First-principles data

Crystal, Symmetry, Case, Theory, Remark, Result
mercury zinc telluride HgZn2Te3, "I-4m2, tetragonal", "(100) surface, slab thickness = 8.8 Å", HSE06, -, average nearest-neighbor distance 2.649 angstrom; vertical distance between the film's topmost and bottommost nuclei 7.184 angstrom; shortest interatomic contact 2.604 angstrom
Ta5Rh4Pt intermetallic, "P4/mmm, tetragonal", "(110) surface, slab thickness = 4.0 Å", r²SCAN, -, average nearest-neighbor distance 2.627 angstrom; vertical distance between the film's topmost and bottommost nuclei 2.314 angstrom; shortest interatomic contact 2.595 angstrom
Sc3NiAl3Si2, P-62m, "(10-10) surface, 11.3 Å film", r²SCAN, -, average nearest-neighbor distance 2.577 angstrom; vertical distance between the film's topmost and bottommost nuclei 10.13 angstrom; shortest interatomic contact 2.481 angstrom
TiTe, P4/nmm, "sheet, 1 layer", r2SCAN+D3(BJ), -, average nearest-neighbor distance 2.819 angstrom; distance between the outermost atomic planes 4.120 angstrom; unit-cell edge length a 3.551 angstrom
PrAgPb intermetallic, "P63mc, hexagonal", "(10-10) surface, slab thickness = 8.4 Å", GGA-PBEsol, not the ground state, average nearest-neighbor distance 2.981 angstrom; vertical distance between the film's topmost and bottommost nuclei 7.102 angstrom; shortest interatomic contact 2.882 angstrom
TiNb, I4/mmm, "(110) surface, 8.2 Å film", r²SCAN, -, average nearest-neighbor distance 2.737 angstrom; vertical distance between the film's topmost and bottommost nuclei 6.343 angstrom; shortest interatomic contact 2.710 angstrom
CGeSiSn, "Pmm2, orthorhombic", "(010) surface, slab thickness = 13.2 Å", r²SCAN, -, average nearest-neighbor distance 2.199 angstrom; vertical distance between the film's topmost and bottommost nuclei 12.52 angstrom; shortest interatomic contact 1.932 angstrom
PbBi2Po4, R-3m, "sheet, 2 layers", r2SCAN+rVV10, -, average nearest-neighbor distance 3.204 angstrom; distance between the outermost atomic planes 26.02 angstrom; average layer-to-layer distance 14.41 angstrom
Ta2VW3 intermetallic, "P4/mmm, tetragonal", "(110) surface, slab thickness = 4.5 Å", r²SCAN, -, average nearest-neighbor distance 2.570 angstrom; vertical distance between the film's topmost and bottommost nuclei 2.216 angstrom; shortest interatomic contact 2.467 angstrom
Na2PtS2, Immm, "(010) surface, 9.9 Å film", r²SCAN, -, average nearest-neighbor distance 2.537 angstrom; vertical distance between the film's topmost and bottommost nuclei 9.641 angstrom; shortest interatomic contact 2.336 angstrom
Hf4NO, "P21/c, monoclinic", "(001) surface, slab thickness = 14.0 Å", r²SCAN, -, average nearest-neighbor distance 2.194 angstrom; vertical distance between the film's topmost and bottommost nuclei 12.76 angstrom; shortest interatomic contact 2.074 angstrom
MnCo3 intermetallic, "P-6m2, hexagonal", "(11-20) surface, slab thickness = 6.1 Å", GGA-PBEsol, -, average nearest-neighbor distance 2.356 angstrom; vertical distance between the film's topmost and bottommost nuclei 5.720 angstrom; shortest interatomic contact 2.310 angstrom
La4ZnAl2 intermetallic, "R-3m, rhombohedral", "(10-11) surface, slab thickness = 4.5 Å", r²SCAN, -, average nearest-neighbor distance 3.062 angstrom; vertical distance between the film's topmost and bottommost nuclei 3.328 angstrom; shortest interatomic contact 3.039 angstrom
Ti4CoCu3, I4mm, "(100) surface, 8.6 Å film", r²SCAN, -, average nearest-neighbor distance 2.437 angstrom; vertical distance between the film's topmost and bottommost nuclei 6.507 angstrom; shortest interatomic contact 2.190 angstrom
SrZn2Sn2 intermetallic, "P21/m, monoclinic", "(010) surface, slab thickness = 9.0 Å", r²SCAN, -, average nearest-neighbor distance 2.833 angstrom; vertical distance between the film's topmost and bottommost nuclei 7.292 angstrom; shortest interatomic contact 2.603 angstrom
palladium telluride Pd2Te3, "R-3m, rhombohedral", "(11-20) surface, slab thickness = 8.1 Å", r²SCAN, -, average nearest-neighbor distance 2.618 angstrom; vertical distance between the film's topmost and bottommost nuclei 6.420 angstrom; shortest interatomic contact 2.570 angstrom